Calculated properties

DFT (r2SCAN) run on PdCuSn (#62) finished: E_f = -0.19 eV per atom
r2SCAN+rVV10 run on Tl5Te2I (#140) finished: E_f = -0.46 eV per atom [measured: formation enthalpy -301.1 kJ/mol (298 K, EMF)]
DFT (r2SCAN) run on Ca5Mo2As4S2 (#12) finished: E_f = -1.26 eV per atom
r2SCAN+rVV10 run on K4BeP2 (#12) finished: E_f = -0.46 eV per atom
DFT (r2SCAN) run on H2SiO2 (#166) finished: E_f = -1.80 eV per atom
HSEsol run on LiBaYP2 (#119) finished: E_f = -1.21 eV per atom
r2SCAN+rVV10 run on Cs2HgZnF6 (Fm-3m) finished: E_f = -2.56 eV per atom
hybrid DFT (HSE06) run on Li2ZnO2 (#43) finished: E_f = -1.73 eV per atom
DFT-PBE run on SrAgAl2Si (#107) finished: E_f = -0.35 eV per atom
DFT (r2SCAN) run on YAlC (Cmcm) finished: E_f = -0.51 eV per atom
DFT (r2SCAN) run on K5PdSb2 (#166) finished: E_f = -0.50 eV per atom
DFT (r2SCAN) run on Cs2KCoF6 (#225) finished: E_f = -2.79 eV per atom
r2SCAN+U run on Lu2NiCoO6 (#14) finished: E_f = -2.53 eV per atom
r2SCAN+rVV10 run on Cs2NaTcBr6 (#225) finished: E_f = -1.41 eV per atom
r2SCAN+rVV10 run on Tl2HgTe4 (Fddd) finished: E_f = -0.17 eV per atom
r2SCANh run on TlAgSe (#129) finished: E_f = -0.35 eV per atom [measured: TlAgSe (phase not stated): formation enthalpy -75.8 kJ/mol (298 K, EMF)]
DFT (r2SCAN) run on SrLu2HfO6 (R3) finished: E_f = -3.70 eV per atom
DFT-PBE run on Co3InSnS2 (#166) finished: E_f = -0.36 eV per atom
DFT (r2SCAN) run on Mg2BN2Cl (#44) finished: E_f = -1.34 eV per atom
DFT (r2SCAN) run on CsCu4S4I (#65) finished: E_f = -0.44 eV per atom
DFT (r2SCAN) run on TiNb3O6 (#148) finished: E_f = -2.79 eV per atom
DFT (r2SCAN) run on NaZn4Sb2As (#166) finished: E_f = -0.20 eV per atom
DFT (r2SCAN) run on LaAl2 (#191) finished: E_f = -0.51 eV per atom [measured: LaAl2 (Fd-3m): formation enthalpy -150.62 kJ/mol (298 K)]
r2SCANh run on ZnInGaSe4 (#82) finished: E_f = -0.80 eV per atom
DFT (r2SCAN) run on Cs3Mo6Se7 (#38) finished: E_f = -0.83 eV per atom
DFT (r2SCAN) run on Y2GaGe2 (#71) finished: E_f = -0.80 eV per atom
DFT (r2SCAN) run on BaZrN2 (P4/nmm) finished: E_f = -1.53 eV per atom
hybrid DFT (HSE06) run on CsRbGeF6 (#156) finished: E_f = -2.87 eV per atom
r2SCAN+rVV10 run on Tl2Ba3Se4 (#164) finished: E_f = -1.74 eV per atom
DFT (r2SCAN) run on MgMn3C (#99) finished: E_f = -0.06 eV per atom
DFT-PBE run on SiC (#31) finished: E_f = -0.15 eV per atom [measured: SiC (cubic, beta, F-43m): formation enthalpy -65.3 kJ/mol (298.15 K)]
HSEsol run on KAg2NbS4 (#121) finished: E_f = -0.78 eV per atom